DFT results

SnSi5 (Cmc21) was studied in r2SCAN meta-GGA, where its lattice parameter a equals 3.943 Å, its b lattice parameter equals 11.21 Å and its lattice constant c equals 12.87 Å. Within DFT (PBEsol), a (10-10) thin film of Mn1 Sn2 Y6 (thickness ≈ 14 Å, indices referred to the ordered cell, Ge substituted for the outermost Sn) is found to have a D(E) averaged from about 0.2 eV below to about 0.2 eV above E_F of 0.897 states/eV per atom and a largest local magnetic moment (spin contribution) of 2.630 Bohr magnetons. Within r2SCAN meta-GGA, the (111) face of B1 Co6 Sn2 (Fm-3m) (thickness t = 17.2 Å) is found to have an electron work function of 4.4 eV. The (010) face of Al2 Fe1 Li1 O6 (C2/m) (thickness t = 8.4 Å) was studied in HSE06 hybrid DFT (remark: not the ground state), where its net magnetization equals 0.3 μB/atom. Within SCAN+rVV10, a V_Ga⁰ center (site 2 of 6) in Al1 Ga6 In1 P8 (P1) (32-atom cell, chemical potentials of the pure elements) (remark: doubtful: it includes the strain energy of another functional's geometry) is found to have a defect formation energy of 3.1 eV. A Tl_Fr⁰ center in Cl3 Fr1 Tl2 (I4/mmm) (30-atom cell, chemical potentials of the pure elements) was studied in HSE06 hybrid DFT (remark: doubtful: it includes the strain energy of another functional's geometry), where its defect formation energy equals 1.7 eV. Within DFT (PBEsol), a V_Te⁰ center (next to 1 Mn and 2 Ti) in a sheet of Mn1 Te6 Ti2 (supercell of 27 atoms) is found to have a geometric thickness (center to center of the outermost atoms) of 3.664 Å, an average outward relaxation of the first-neighbor shell around the defect of 0.290 Å and a max. displacement of host atoms of 0.327 Å. Within r2SCAN meta-GGA, Sb substituting for Ge in beta-MoGe2 (I4/mmm) (1 in 18) is found to have a substitutional energy of 1.0 eV. Within MACE-MPA-0+D3(BJ) (machine-learned potential), a P_N center (site 5 of 8) in In3 N8 Sc4 Y1 (Pm) (1 of 16 replaced) is found to have a substitutional energy of 1.9 eV. The (010) face of Sb1 Zr1 (Cmcm) (thickness t = 5.2 Å) was studied in mTASK, where its D(E) averaged from about 0.2 eV below to about 0.2 eV above E_F equals 0.634 states/eV per atom. PdNi5 (P-3m1) was studied in PBEsol+DMFT, where its largest paramagnetic-state d-shell local moment at long times equals 0.426 Bohr magnetons and its largest instantaneous d-shell magnetic moment equals 1.047 Bohr magnetons. Se1 Te1 Zn2 (I-42d) was studied in SG4, where its C33 equals 78.31 GPa, its C44 equals 34.46 GPa, its ν_H equals 0.309, its aggregate compressional wave velocity V_P equals 4.025 km/s, its transverse acoustic velocity v_T in polycrystalline form equals 2.118 km/s and its Debye temperature from elastic constants equals 241.1 K. Within r2SCAN meta-GGA, wolframite-type ScTaO4 (P2/c) is found to have a volume per atom of 12 Å3/atom. Au6AgSn (P-6m2) was studied in r²SCAN+SOC, where its D(E) averaged from about 0.4 eV below to about 0.4 eV above E_F equals 0.278 states/eV per atom. The (11-20) surface of NbAuAl (P-6m2) (10.9 Å film) was studied in DFT-LDA (remark: doubtful: the smearing may have much effect on the result), where its electron work function equals 4.5 eV. Within DFT (PBEsol), Co2 Cu2 Ni1 (C2/m) is found to have a formation energy from the elements of 0.1 eV/atom. Within DFT (PBEsol), Cu2 Ni1 Rh1 (R-3m) is found to have a net magnetization of 0.1 μB/atom. Within r2SCAN meta-GGA, a Ga_Zn center in Ca2 Rh3 Zn1 (R-3m) (1 of 4 replaced) is found to have a substitutional energy of -0.8 eV. Within DFT (PBEsol), the (110) face of Cu1 Pt5 (C2/m) (thickness t = 5.3 Å) is found to have a surface energy σ of 2.2 J/m^2. Within BEEF-vdW, the (100) face of Ba1 Ga1 Zn3 (I4mm) (thickness t = 4.5 Å) (remark: doubtful: it includes the strain energy of another functional's geometry) is found to have a surface energy σ of 0.7 J/m^2. Within HSEsol, the (11-20) face of Na2 P2 Th1 (P-3m1) (thickness t = 10.9 Å) is found to have a conduction band minimum below the vacuum level of 2.5 eV. Te substituting for Cl (site 3 of 6) in FeCl3 (P1) (1 in 24) was studied in HSE06+D3(BJ), where its computed energy gap between occupied and unoccupied states equals 1.016 eV, its total spin moment m_s of the cell equals 1 Bohr magnetons and its largest local magnetic moment (spin contribution) equals 3.970 Bohr magnetons. A Zr_i⁰ center in vacancy-ordered double perovskite Cs2ZrCl6 (36-atom cell, chemical potentials of the pure elements) was studied in optB88-vdW (remark: doubtful: it includes the strain energy of another functional's geometry), where its defect formation energy equals 2.2 eV. Within HSE06 hybrid DFT, the (010) face of Mo2 Ta2 W1 (Fmm2) (thickness t = 4.6 Å) (remark: doubtful: it includes the strain energy of another functional's geometry) is found to have a surface energy σ of 3.0 J/m^2. Within r2SCAN meta-GGA, neutral antisite vanadium on the Al sublattice (next to 7 Fe and 7 V) in Al2 Fe3 V3 (R3m) (supercell of 32 atoms) (remark: doubtful: a label or description may not fit the structure that was computed) is found to have an average outward relaxation of the first-neighbor shell around the defect of -0.013 Å. Within r2SCAN meta-GGA, the (11-20) face of Ag1 Al3 Ni1 (R3m) (thickness t = 8.5 Å) is found to have a D(E) averaged from about 0.2 eV below to about 0.2 eV above E_F of 0.476 states/eV per atom. Within r²SCAN+SOC, As2 Bi1 Y3 (P-3m1) is found to have a D(E) averaged from about 0.2 eV below to about 0.2 eV above E_F of 0.170 states/eV per atom. Within PBEsol+DMFT, a (001) thin film of Ni1 Pt1 (ca. 8 Å thick, outermost nickel exchanged for ruthenium) is found to have a computed VBM–CBM gap of 0.0 eV. chalcopyrite MgSnSb2 was studied in DFT (PBEsol), where its Debye temperature from elastic constants equals 188.8 K. Within GAM, Co2 Mg3 Y2 (Cmmm) is found to have a D(E) averaged from about 0.4 eV below to about 0.4 eV above E_F of 0.955 states/eV per atom. The (10-10) face of As1 Fe1 Mn1 (P-62m) (thickness t = 21.4 Å) was studied in HSE06 hybrid DFT (remark: doubtful: it includes the strain energy of another functional's geometry), where its surface energy σ equals 0.7 J/m^2. A Cl_S center (next to 2 Hf and 1 Zr) in Hf1 S3 Te3 Zr2 (P1) (1 of 12 replaced) was studied in rVV10, where its D(E) averaged from about 0.4 eV below to about 0.4 eV above E_F equals 0.268 states/eV per atom.